Computed values

HfSiC$_2$ [P3m1], under uniaxial strain of +1% in the [0001] direction by r2SCAN -> calculated smallest direct gap 1.531 eV
Zn$_2$SnSiO$_6$ [R3] by AM05 -> calculated band gap 2.47 eV
Sb$_2$MnFeO$_6$ [R3], under uniaxial strain of +3% in the [0001] direction by PBEsol (remark: doubtful) -> density of states within about 0.2 eV of the Fermi level 0.320 states/eV per atom, spin polarisation near the Fermi level -100 %, largest spin moment on one atom 3.653 μB, energy relative to the unstrained cell 2.359 meV/atom
Mg$_6$ZnS$_7$ [R$\bar{3}$m], under biaxial strain of -2.25% in the (0001) plane, other dimensions fixed by PBE -> mean distance to the nearest neighbour 2.563 Å, shortest distance from S to its first shell of neighbours 2.533 Å, longest distance from S to its first shell of neighbours 2.581 Å